DFT results

| Formula | Symmetry | System | Theory | Remark | Result |
|---|---|---|---|---|---|
| Hg-doped GaAs (F-43m, 6.25% of Ga sites substituted, 1.4×10²¹ cm⁻³) | - | neutral dopants on a regular lattice, r2SCAN cell of the dopant-free crystal, SOC off | LAK on r²SCAN geometries | not checked against measurements | Fermi energy measured down from the top of the valence band in the dopant-free host with as many holes and a uniform neutralizing background 0.340 eV |
| supported Bi_4 cluster on SiC(0001) (4H polytype, one terminal H on every top Si site) | - | lowest-energy structure found, unreacted with the surface | r²SCAN+rVV10 | this method missed its lab check; rests on an intact structure that is metastable against reacting with the surface | energy released per atom when isolated adatoms aggregate into the cluster (positive if exothermic) 1.91 eV; ΔE for detaching one adatom to infinite separation on the surface 3.32 eV |
| pristine InP(110) surface | - | etch step *PH2 + *PH → *P + PH3(g) (PH3 forming from PH2 and a neighbouring PH; once the site has reacted with 3 HCl), surface unit cell of 1.47 nm² | ωB97M-V//r²SCAN+rVV10 | not checked against measurements; a better way to the gas may need less; the reference surface relaxed to a lower form | E_des of the gaseous product 1.20 eV |
| diffusion of the pair of substitutional Si and a vacancy on Ni sites along the Σ5 (310)[001] symmetric tilt grain boundary in CsCl-type NiAl | - | - | GGA-PBEsol | not checked against measurements; a lower path may exist | energy barrier to migration along [001] 0.84 eV |
| wet-chemical oxidation of the Si-H bond in a Si(GeH3)F2-H cluster representing SiGe by aqueous HO2⁻ | - | stepwise oxidation mechanism, 3 additional explicit waters, etchant concentration 1 mol/L | LC-ωPBE-D3(BJ)/SMD//B3LYP-D4 | this method missed its lab check; the change with temperature is unreliable | log10 of the Eyring rate constant per bond (s⁻¹) at 80 °C and 1 M etchant -1.8 |
| abstraction reaction CrO2Cl2 + CH3 → CrO2Cl + CH3Cl in the gas phase | - | - | ωB97X-D3(BJ) | - | net atomic charge of Cr in the first product by Hirshfeld partitioning 0.77 e; r_C–Cl (new bond in product 2) 1.77 Å; C-Cl Mayer BO (bond formed, product 2) 0.97; Hirshfeld (stockholder) charge on the second product's C atom -0.08 e |
| near-interface Si dangling bond with three C back-bonds at SiO2/4H-SiC(11-20) | - | 0.8 Å into the 4H-SiC from interface 1, total charge 0, reaction: Si-H + H2O → Si-OH + H2 | r²SCAN+rVV10 + transition-state theory with a kT/h prefactor | one path at one site in one model; more than one step, with one saddle converged; the products have a lower arrangement; not checked against measurements | zero-point-corrected log10 of the reverse reaction rate in s⁻¹ at 125 °C 9.1; zero-point-corrected log10 of the reverse reaction rate in s⁻¹ at 400 °C 10.9 |
| Ni atom inserted into amorphous La2Hf2O7 | - | charge: +1, configurational average over supercells | HSE06 on r²SCAN geometries | not checked against measurements; a learned potential made the glass | ΔE‡ for 10 Å migration from the lowest-energy site 1.29 eV |
| Ag at the Σ3 (112)[1-10] symmetric tilt grain boundary in fcc Rh | - | one solute atom per 0.71 nm² | GGA-PBEsol | the same calculation in r2SCAN missed its lab check | lowest segregation energy, referenced to a substitutional site in bulk Rh (negative values favour segregation) -0.37 eV |
| (101) face of α-cristobalite (SiO2) bearing 4.9 single silanols (≡Si–OH) per square nanometre | - | reaction Ta-O-H* + InMe3 → Ta-O-InMe2* + CH4 (next cycle's ligand exchange; following O-H* + TaCl5 → O-TaCl4* + HCl and then O-TaCl4* + H2O → O-TaCl3(OH)* + HCl and then O-TaCl3(OH)* + H2O → O-TaCl2(OH)2* + HCl and then O-TaCl2(OH)2* + H2O → O-TaCl(OH)3* + HCl and then O-TaCl(OH)3* + H2O → O-Ta(OH)4* + HCl; the grafted Ta is bonded to one O and one OH of the surface), 1.63 nm² surface cell | rev-vdW-DF2//r²SCAN+rVV10 | r2SCAN+rVV10 missed its lab check on barriers | barrier height ΔE‡ referenced to the adsorbed reactant state 0.25 eV; energy of the activated complex with the isolated reactants taken as zero -0.63 eV; E(TS) − E(adsorbed products) 1.44 eV |
| amorphous In-Ga-Zn oxide (In:Ga:Zn = 1:1:4) | - | Ga atom (bonded to 4 O; 3.63 Å from the defect) at interstitial H (charge -1; as H on metal; nearest metals Zn at 1.8 Å, Ga at 1.8 Å, Zn at 2.2 Å, Zn at 2.5 Å and Zn at 2.7 Å) | HSE06 on r²SCAN geometries | such values missed their lab check; a learned potential made the glass; usually not the lowest form at this charge; the sign means little, as η is near 1 | ⁷¹Ga quadrupolar coupling constant C_Q -11.9 MHz |
| zinc blende GaAs | - | pair made of a vacancy on the gallium sublattice and an arsenic-on-gallium antisite, charge -2, spin 1/2, about Cs symmetry, nucleus: As with 3 Ga at 2.43 to 2.44 Å, 7.84 Å from the atom with the most spin | HSE06 | rough, as it's sensitive to the k-mesh | quadrupole coupling constant e²qQ/h of ⁷⁵As -37.9 MHz; asymmetry parameter η 0.09 |
| reactant complex of the gas-phase protolysis MoCp2Cl2 + HCOOH → Mo(HCOO)Cp2Cl + HCl | - | singlet state | ωB97M-V//ωB97X-D3(BJ) | not checked against measurements | relative enthalpy ΔH at 298 K (isolated reactants taken as zero) -55.1 kJ/mol |
| zinc blende AlP | F-43m, no. 216 | interstitial nickel, neutral charge state, defect density 1×10²⁰ cm⁻³ | r²SCAN + T-matrix and Boltzmann transport | this method missed its lab check; rough, as an atom is too loosely held to be harmonic | κ_lat(200 K) 89.9 W/m-K; κ_lat(400 K) 48.9 W/m-K; κ_lat(600 K) 33.2 W/m-K |
| the aqueous equilibrium [Mn(H2O)6]³⁺ + SO4²⁻ ⇌ [Mn(SO4)(H2O)5]⁺ + H2O | - | ligand, in any protonation state: sulfate | PBE0-D3(BJ)/SMD//B3LYP-D4 with 12 explicit outer waters | the same calculation in ωB97M-V/SMD missed its lab check; the method's mean absolute error on like measurements is 3.3 log units | binding constant expressed as log10 K at 25 °C 11.1 |
| HCOOH adsorbed on CO-precovered Ir(211) with 9.1 CO per nm² | - | 1.09 nm² surface supercell | rev-vdW-DF2 | - | net Bader charge of the adsorbate 0.10 e; adsorption-induced work function change -0.33 eV; ω_max of the adsorbate (harmonic) 3313 cm-1 |
| the reactant complex of the gas-phase protolysis Ti(CH3)(NH2)Cl2 + NH3 → Ti(CH3)(NH2)2Cl + HCl | - | singlet | ωB97M-V//ωB97X-D3(BJ) | not checked against measurements | relative enthalpy ΔH at 298 K (isolated reactants taken as zero) -58.0 kJ/mol |
| monoclinic HfO2 | P2_1/c, no. 14 | pair made of tungsten at the hafnium position and barium at the hafnium position, charge -2, spin 1, about C1 symmetry, nucleus: O with 1 W at 1.97 Å, 1 Hf at 2.01 Å and 1 Ba at 2.56 Å, 1.97 Å from the atom with the most spin | DD-PBE0 on HSE06 geometries | - | ¹⁷O isotropic hyperfine coupling constant 0.93 MHz; uniaxial hyperfine constant b of the oxygen-17 nucleus (A∥ = a + 2b) -2.81 MHz; ¹⁷O quadrupole coupling constant -3.12 MHz; integrated spin magnetization in the atom's Voronoi volume 0.069 electrons |
| RuAl(110) with a terrace F coverage of 9.0 nm⁻² | - | etch step *RuF3 + *F → RuF4(g) (the Ru is an adatom, and takes F from the terrace), surface unit cell of 1.00 nm² | RPBE//r²SCAN+rVV10 | not checked against measurements; includes a rearrangement of the surface; its electronic state is in doubt; other bonds change too; r2SCAN+rVV10's magnetism here may be an artefact; the open-shell product is less sure | E_des of the gaseous product 2.22 eV |
| Ta | Im-3m, no. 229 | randomly placed Pd atoms on Ta sites, concentration of 3.0 per 100 host sites, no thermal vibrations, isotropic average | LDA + Kubo-Greenwood on PBEsol geometries | - | electrical resistivity in the T → 0 limit 10.1 μΩ cm; ρ_res/c (c = defect concentration) 3.4 μΩ cm per % of sites |
| amorphous Ga-Zn mixed oxide with a molar Ga-to-Zn ratio of 1:5 | - | Ga atom (with a share of the trapped electrons; neighbours O at 1.85, 1.89 and 1.92 Å; nearest metal Zn at 2.47 Å; 4.17 Å from the defect) at interstitial H (charge -1; as a hydroxyl; nearest metals Zn at 2.4 Å, Ga at 2.4 Å, Zn at 2.5 Å, Zn at 2.7 Å and Zn at 2.7 Å) | LAK ΔSCF on r²SCAN geometries | not checked against measurements; a learned potential made the glass; metals trap two of the electrons, and in HSE06 such forms are almost never as stable as charge +1; includes a lasting rearrangement of the glass; without the cell's charged background, about 0.2 eV higher per unit of positive charge | E_B(Ga 2p) − ⟨E_B(Ga 2p, defect-free film)⟩ -0.79 eV |
| chlorine loss from adsorbed SiCl3I (SiCl3I* → SiCl2I* + Cl*) on the Si/Ti-terminated C54-TiSi2(131) slab with bulk axes a < b < c | - | - | harmonic transition-state theory on optB88-vdW//rev-vdW-DF2 | the same calculation in rev-vdW-DF2 missed its lab check on barriers; it probably has a faster way to split; further bonds break past the saddle | log10 of the reverse reaction rate per site in s⁻¹ at unit coverages and 300 °C -1.8; common logarithm of the reaction probability per molecule striking the surface from the gas at 300 °C 0.0 |
| SiOₓ glass (x = 1.75, simulated as Si40O70) | - | reaction Si-Si + NH3 → Si-NH2 + H-Si of one molecule with one Si-Si bond, one 2.37 Å bond screened for low saddle-point energy, nearest neighbours 2 O plus 2 Si for the attacked Si and 3 O plus 1 Si for the leaving Si, whose remaining bonds lie 103°, 112° and 117° from this one | PBE0-D3(BJ) on r²SCAN+rVV10 geometries | barely checked against measurements; the glass is a bond-switching model; other bonds change too; probably about 0.2 eV too low, to judge by coupled cluster on molecules | energy of the activated complex relative to the free gas and the bare glass 2.19 eV; transition-state energy above the molecule's lowest state beside the bond 2.64 eV |
| amorphous SiC:H with a hydrogen content of 42 at.% (simulation cell Si40C44H60) | - | reaction Si-H + HBr → Si-Br + H2 of one molecule with one Si-H bond, one representative bond, length 1.49 Å, reacting Si center with 2 H and 2 C neighbors, departing H with 1 Si | r²SCAN+rVV10 | this method missed its lab check on reaction energies; the glass is a bond-switching model | reaction energy ΔE (from the isolated molecule and bare glass, byproduct released as gas, negative if favorable) -0.08 eV |
| an O vacancy with added 2 H near the interface of HfSiO4 on Si(001) | - | 0.4 Å into the amorphous HfSiO4 from interface 1, the upper (001) face of Si against HfSiO4 | r²SCAN | one site in one model; one charge is only metastable; the passivant doesn't stay bonded at the defect; the same calculation in HSE06 missed its lab check | (+1/0) charge transition level above the Si VBM -0.23 eV |
| PtSSe (Se-Pt-S from the bottom) on ZrS2 bilayer as its top layer slides from the AbC AbC into the AbC BcA stacking | - | stacking listed bottom to top, anions in uppercase, layers strained to a common in-plane lattice constant | LDA | not checked against measurements | lattice constant 3.601 Å; change in electrostatic potential difference across the slab (vacuum above minus vacuum below) 57.6 mV; out-of-plane 2D switchable polarisation (magnitude of ΔP_z/2) 0.255 pC/m; sliding barrier starting from the AbC AbC stacking configuration 42.72 meV per unit cell; area-normalized sliding barrier from AbC AbC stacking 3.803 meV/Å^2; E_b for sliding from AbC BcA stacking 4.36 meV per unit cell |
| Ti3SiC2 | P6_3/mmc, no. 194 | O trapped at a vacancy of Ti, lowest in energy of the symmetry-distinct Ti sites | r²SCAN+rVV10 on rescaled r²SCAN geometries | not checked against measurements; the lowest interstitial has a host atom off its site, which may take a high barrier to reach; the lone vacancy reconstructs, with one Si atom moved from its own site to a site of Ti | log10 of the vacancy-to-host-atom ratio at which half of the oxygen is trapped at 100 °C -19.3; log10 of the vacancy-to-host-atom ratio at which half of the oxygen is trapped at 400 °C -10.6; log10 of the vacancy-to-host-atom ratio at which half of the oxygen is trapped at 800 °C -6.6 |
| hydrogen-passivated Si0.5Ge0.5(100)-2×1 surface (one H on each dimer atom) | - | C atom (in C4H13N2Si; bonded to 3 H and N; one of 4 alike) of the adsorbed product of the step Si-H* + SiH(NMe2)3 → Si-SiH(NMe2)2* + HNMe2, surface coverage 0.82 nm⁻² | r²SCAN ΔSCF on r²SCAN+rVV10 geometries | its lab check passed, but had no case like this; one random arrangement of the alloy; the product may have lower forms | C 1s core ionization energy (relative to the vacuum level of the surface with no adsorbate, calibrated using one experimental peak) 290.41 eV |
| amorphous InGaZnO4 (cooled at 270 K/ps) | - | O atom (neighbours Zn at 1.93 Å (which has 4 O), Zn at 1.99 Å (5 O), Zn at 2.03 Å (6 O), In at 2.09 Å (5 O)), defect-free, quenched sample 7, 1 eV broadening, energy scale calibrated to ZnO's measured peak | r²SCAN with half a core hole | not checked against measurements; a learned potential made the glass | O K-edge XANES peak height (absolute cross section, peak 1 of 4) 1.06 Mb; absolute height of the 2nd of 4 peaks in the oxygen K-edge absorption spectrum 0.98 Mb; peak absorption cross section σ_peak at the oxygen K edge (3rd peak out of 4) 0.92 Mb; O K-edge NEXAFS peak height (absolute cross section, 4th of 4 peaks) 0.45 Mb |
| bare TiN(100) | - | one impact of a neutral 50 eV Ar atom, incident at 30° from the normal, on a line that passes 0.06 Å from N at the top and 1.98 Å from Ti 0.2 Å below the top, slab at 0 K, at the moment of the greatest force on the projectile | r²SCAN | not checked against measurements; one trajectory, not a mean | PE vs. resting slab + distant projectile 18.48 eV |
| pristine Si(100) in the p(2×2) buckled-dimer reconstruction after an uptake of 10.2 Cl atoms nm⁻² | - | recoil ejection of Cl from the surface, chlorine at the very top of the slab, attached through 1 Cl–Si bond, recoiling perpendicularly outward, 0 K, 1.18 nm² cell | r²SCAN molecular dynamics | not checked against measurements | outward E_kin of Cl3Si after escape (estimate for 3.683 eV recoil) 0.02 eV; outward E_kin of Cl3Si after escape (estimate for 3.814 eV recoil) 0.13 eV; outward E_kin of Cl3Si after escape (estimate for 4.089 eV recoil) 0.30 eV; outward E_kin of Cl3Si after escape (estimate for 4.466 eV recoil) 0.45 eV; outward E_kin of Cl3Si after escape (estimate for 5.893 eV recoil) 0.77 eV; outward E_kin of Cl3Si after escape (estimate for 6.354 eV recoil) 0.86 eV |
| NH2/NH-terminated β-Si3N4(0001) (6.0 and 6.0 nm⁻², respectively) | - | reaction N-H* + GeF4 → N-GeF3* + HF (first ligand exchange), 1.50 nm² surface cell | r²SCAN+rVV10 | - | E_HOMO (slab, vs. vacuum, before reaction) -4.24 eV; slab LUMO energy relative to vacuum before the reaction step -0.54 eV; change in outward dipole moment per cell from the initial surface to the transition state -0.81 e Å |